{"formula": "RbLi2InBr4Cl2", "sg": "P-1", "xc": "LDA", "remark": "doubtful: it includes the strain energy of another functional's geometry", "excess enthalpy over a mechanical mixture of R-3 RbLi2InCl6 and R-3 RbLi2InBr6 [meV per atom]": -0.344}